Bi4STe5 in Cm | r2SCAN+D3(BJ) | ΔEf -0.3 eV per atom
Co3CuNi in Cm | r²SCAN | V/N 11 Å³ per atom
Ti5NbAl6 in Immm, (001) surface, 17.8 Å film | r²SCAN | mean nearest-neighbor separation 2.791 Å | slab thickness d between the centres of the outermost atoms 15.88 Å | closest atom–atom distance 2.764 Å
rutile VO2, silver dopant on a vanadium site (Ag_V), 1 in 8 | GGA-PBEsol | density of states within about 0.4 eV of the Fermi energy 0.482 states/eV per atom | spin polarisation in the vicinity of the Fermi level 51.89 % | total magnetization of the cell 3.998 μB | largest local spin magnetic moment μ_spin 0.623 μB